{"formula": "bare Mo(110)", "case": "surface Mo atom (bonded to H and 10 Mo; level with the adsorbate-free surface's top heavy atom; one of 2 alike) beside the adsorbed product of the step Me* → CH2* + H* (earlier: Me is adsorbed alone), coverage 0.89 per nm²", "xc": "r²SCAN ΔSCF on r²SCAN+rVV10 geometries", "remark": "the product may have lower forms", "Mo 3d5/2 core-level binding energy (CLBE, Fermi-level reference, aligned to one measured peak) [eV]": 227.74, "E_B(Mo 3d5/2) − E_B(substrate Mo 3d5/2) [eV]": -0.15, "initial-state component of the Mo 3d5/2 binding energy shift with respect to the substrate line [eV]": -0.06, "final-state (screening) contribution to the Mo 3d5/2 binding energy shift from the substrate line [eV]": -0.09}
{"formula": "Mo(110)–monoclinic HfO2(010)–Mo(110) junction with O added at an areal density of 5.6 nm⁻²", "case": "Mo atom (bonded to 3 O at 2.05 to 2.25 Å and 7 Mo at 2.60 to 3.19 Å; in the electrode's outer plane) in a stack", "xc": "LAK ΔSCF on r²SCAN geometries", "remark": "atoms' shifts narrowly missed their lab check; one small model of the interface", "Mo 3d5/2 core-electron binding energy (CEBE) from the Fermi level, with one-line calibration to experiment [eV]": 228.56, "E_B(Mo 3d) − mean E_B(Mo 3d, electrode interior) [eV]": 0.38}
{"formula": "a-InGaZnO4 (6.9 OH/nm²)", "case": "Mo atom (in HMoO3; bonded to 3 O, and to O of the surface) of the adsorbed product of the step O-MoO2Cl* + H2O → O-MoO2(OH)* + HCl (earlier: MoO2Cl2 binds at O-H and loses Cl as HCl), adsorbed at an areal density of 0.86/nm²", "xc": "HSE06 ΔSCF on r²SCAN+rVV10 geometries", "remark": "its lab check passed, but had no case like this; one small patch, and a learned potential made the glass; the surface is metastable, as it has a lower form; its calibration, in a metal, may not carry over; the product may have lower forms; less sure, as electrons probably drifted into a level that the hole pulls down; functionals disagree widely; less sure for a transition metal in a compound", "BE(Mo 3d5/2) relative to E_vac of the surface prior to adsorption (single-line experimental calibration) [eV]": 238.25}
{"formula": "(0001) surface of β-Si3N4 with NH2 and NH coverages of 6.0 and 6.0 nm⁻²", "case": "Mo atom (in C10H24MoN3; bonded to 3 N, and to N of the surface) of the adsorbed product of the step N-H* + Mo(NtBu)2(NMe2)2 → N-Mo(NtBu)2(NMe2)* + HNMe2, adsorbed at an areal density of 0.67/nm²", "xc": "r²SCAN ΔSCF on r²SCAN+rVV10 geometries", "remark": "its lab check passed, but had no case like this; its calibration, in a metal, may not carry over; the product may have lower forms; less sure for a transition metal in a compound", "BE(Mo 3d5/2) relative to E_vac of the surface prior to adsorption (single-line experimental calibration) [eV]": 234.43}
{"formula": "Mo(110)/a-Al2O3/Mo(110) stack with 6.2 extra O atoms per nm²", "case": "Mo atom (bonded to 2 O at 2.06 to 2.34 Å and 9 Mo at 2.58 to 3.23 Å; in the electrode's outer plane) in a stack", "xc": "r²SCAN ΔSCF", "remark": "atoms' shifts narrowly missed their lab check; one small model of the interface; the stack has a lower, rebuilt form", "Mo 3d5/2 core-electron binding energy (CEBE) from the Fermi level, with one-line calibration to experiment [eV]": 228.12, "E_B(Mo 3d) − mean E_B(Mo 3d, electrode interior) [eV]": 0.05}
{"formula": "Ru(0001) with 1 ML of H in fcc sites", "case": "Mo atom (in C8H25MoN4; bonded to 4 N, and to Ru of the surface) of reacted Mo(NMe2)4 (turned into C8H25MoN4 (with H from the slab, on Ru)), adsorbed at an areal density of 0.99/nm²", "xc": "RPBE ΔSCF on r²SCAN+rVV10 geometries", "remark": "its lab check passed, but had no case like this; its calibration, in a metal, may not carry over; other products may be lower; less sure for a transition metal in a compound", "Mo 3d5/2 core-level binding energy (CLBE, Fermi-level reference, aligned to one measured peak) [eV]": 229.20}
{"formula": "structurally distorted (100)-oriented cubic TaN with a bare surface", "case": "Mo atom (bonded to 6 F, and to N of the surface) of intact adsorbed MoF6, adsorbed at an areal density of 0.65/nm²", "xc": "PBEsol ΔSCF on r²SCAN+rVV10 geometries", "remark": "its lab check passed, but had no case like this; the thin slab distorts; the surface is metastable, as it has a lower form; the slab is probably too thin, so it may be 0.4 eV off; its calibration, in a metal, may not carry over; at best metastable, as a reacted form is lower; less sure for a transition metal in a compound", "Mo 3d5/2 core-level binding energy (CLBE, Fermi-level reference, aligned to one measured peak) [eV]": 229.97}